DFT results

crystal & symmetry & method & remark & ΔE$_{f}$ [eV atom⁻¹] & experiment \\
\hline
Ga$_{2}$InB$_{3}$N$_{6}$ & No. 156 & GGA-PBE & - & -0.2 & - \\
MgB$_{2}$C$_{2}$ & No. 58 & MACE-MPA-0 (machine-learned potential) & - & -0.2 & - \\
GeTa$_{4}$C$_{4}$Sn & No. 156 & GGA-PBEsol & - & 0.2 & - \\
YAlO$_{3}$ & No. 167 & MACE-MPA-0+D3(BJ) (machine-learned potential) & - & -3.5 & YAlO3 (perovskite, Pnma): formation enthalpy = -1813.4 kJ/mol (298 K) \\
KAgB$_{2}$H$_{8}$ & No. 156 & PET-MAD-S 1.6 (machine-learned potential) & - & -0.1 & - \\
Fe$_{4}$Co$_{3}$Pt & No. 123 & AM05 & - & 0.0 & - \\
Hg$_{2}$Zn$_{2}$STe$_{3}$ & No. 6 & GGA-PBE & doubtful: it includes the strain energy of another functional's geometry & -0.3 & - \\
CsBaI$_{3}$ & No. 221 & SevenNet-0+D3(BJ) (machine-learned potential) & - & -1.9 & - \\
TaNbO$_{5}$ & No. 31 & GGA-PBE & - & -2.8 & - \\
ThCoGa$_{4}$ & No. 63 & GGA-PBEsol & - & -0.5 & - \\
GaNi2Cu & Fm-3m & PET-OMat-S (machine-learned potential) & - & -0.2 & - \\
ordered Hf$_{0.25}$Zr$_{0.75}$O$_{2}$ & No. 1 & SevenNet-l3i5 (machine-learned potential) & - & -3.4 & - \\
SiC$_{4}$ & No. 160 & GGA-PBE & - & 0.4 & - \\
HfWO5 & Pmc21 & GGA-PBE & doubtful: it includes the strain energy of another functional's geometry & -2.5 & - \\
ZnHgSTe & No. 160 & PET-OMAD-S (machine-learned potential) & - & -0.3 & - \\
Be$_{15}$V$_{6}$Ni$_{8}$ & No. 225 & GGA-PBE & - & -0.3 & - \\
AuBiMo$_{2}$O$_{6}$ & No. 25 & GGA-PBEsol & - & -1.4 & - \\
Li2CaSrH6 & P4/mmm & GGA-PBE & - & -0.5 & - \\
Ba$_{2}$TiSnO$_{6}$ & No. 225 & GGA-PBEsol & - & -2.8 & - \\
GaAl$_{2}$B$_{3}$N$_{6}$ & No. 38 & PET-OMAD-S+D3(BJ) (machine-learned potential) & - & -0.3 & - \\
ZnSn3O4 & P4mm & LDA & doubtful: it includes the strain energy of another functional's geometry & -1.4 & - \\
Ba$_{3}$Si$_{2}$ & No. 96 & GGA-PBEsol & - & -0.4 & - \\
CrMnTe$_{2}$ & No. 58 & PET-OMat-S (machine-learned potential) & - & -0.1 & - \\
SrAl$_{2}$PbO$_{6}$ & No. 123 & r²SCAN & - & -2.5 & - \\